According to r2SCAN+rVV10, a C atom (bonded to 3 H and Si; one of 3 alike) of intact adsorbed SiMe3(OMe) on clean (100) facet of the cubic polymorph of TaN (distorted structure) (coverage 0.65 per nm²) (remark: the thin slab distorts; the surface is metastable, as it has a lower form; at best metastable, as a reacted form is lower) has a bond length C-H of 1.09 Å, a bond length C-Si of 1.87 Å and a height above the adsorbate-free surface's top heavy atom of 4.3 Å.
According to DFT-PBEsol, polar orthorhombic (Pca21) Hf0.5Zr0.5O2 with Sr on 3.12% of the cation sites and compensating vacancies on 1.56% of the O sites ((111) film at +1% biaxial strain, one quasi-random Zr16Hf15SrO63 cell, uniform polarization reversal with the polar and spacer layers swapping roles) (remark: not checked against measurements) has a switching barrier of 50.9 meV per formula unit, an energy of the reversed state relative to the start, with the dopants left in place of 15.5 meV per formula unit and a spontaneous polarization (half the charge switched along c) of 48.0 μC/cm².